Simulation summary

PBE+D3(BJ) run on 2H-SnS2 (space group P-3m1), +3% biaxial strain in the (0001) plane finished: lowest zone-centre optic mode frequency (negative when imaginary) = 188.3 1/cm
PET-OMAD-S (machine-learned potential) run on rock-salt BaS (space group Fm-3m), +1% uniaxial strain along [110] finished: lowest zone-centre optic mode frequency (negative when imaginary) = 139.5 1/cm
PBE run on L11 NiCu (space group R3̄m), under an applied pressure of 1.5 GPa finished: lowest zone-centre optic mode frequency (negative when imaginary) = 125.3 1/cm
LDA run on Cd₂STe (space group R3m) finished: lowest zone-centre optic mode frequency (negative when imaginary) = 32.54 1/cm